Simulation summary

With r2SCAN shifted to the HSE06 gap, we obtain for Rb2PrHoO4 (P2/m) a refractive index extrapolated to infinite wavelength of 1.85, a high-frequency dielectric constant of 3.41, an index of refraction at 589 nm of 1.88, a static electronic birefringence of 0.077, a Δn at 589 nm of 0.083 and an Abbe number of 38. With r2SCAN+U shifted to the HSE06 gap, we obtain for KCrF3 (P4/mmm) a refractive index extrapolated to infinite wavelength of 1.48, a high-frequency dielectric constant of 2.20, an index of refraction at 589 nm of 1.50, a static electronic birefringence of 0.019, a Δn at 589 nm of 0.023 and an Abbe number of 59. With r2SCAN+U shifted to the HSE06 gap, we obtain for Ba2CuZnFe2F14 (C2/c) a refractive index extrapolated to infinite wavelength of 1.52, a high-frequency dielectric constant of 2.32, an index of refraction at 589 nm of 1.53, a static electronic birefringence of 0.017, a Δn at 589 nm of 0.018 and an Abbe number of 81. Calculations on C2H3N3O5SZn2 (Pnma) with r2SCAN+rVV10 shifted to the HSE06 gap yield a refractive index extrapolated to infinite wavelength of 1.67, a high-frequency dielectric constant of 2.80, an index of refraction at 589 nm of 1.69, a static electronic birefringence of 0.116, a Δn at 589 nm of 0.123 and an Abbe number of 60. Calculations on CaBi2ZrO6 (R3) with r2SCAN shifted to the HSE06 gap + spin-orbit coupling yield a refractive index extrapolated to infinite wavelength of 2.27, a high-frequency dielectric constant of 5.14, an index of refraction at 589 nm of 2.37, a static electronic birefringence of 0.064, a Δn at 589 nm of 0.083 and an Abbe number of 16. Calculations on LaYO2I2 (P4mm) with r2SCAN shifted to the HSE06 gap + spin-orbit coupling yield a refractive index extrapolated to infinite wavelength of 2.10, a high-frequency dielectric constant of 4.41, an index of refraction at 589 nm of 2.16, a static electronic birefringence of 0.096, a Δn at 589 nm of 0.107 and an Abbe number of 27. With r2SCAN+U shifted to the HSE06 gap, we obtain for NiFeSi2O6 (C2/c) a refractive index extrapolated to infinite wavelength of 1.78, a high-frequency dielectric constant of 3.18, an index of refraction at 589 nm of 1.81, a static electronic birefringence of 0.034, a Δn at 589 nm of 0.036 and an Abbe number of 49. Calculations on YI2 (R3m) with r2SCAN+rVV10 shifted to the HSE06 gap yield a refractive index extrapolated to infinite wavelength of 2.74, a high-frequency dielectric constant of 7.48, an index of refraction at 589 nm of 2.92, a static electronic birefringence of 0.617, a Δn at 589 nm of 1.271 and an energy at which direct absorption first reaches 1 per micrometre of 0.95 eV.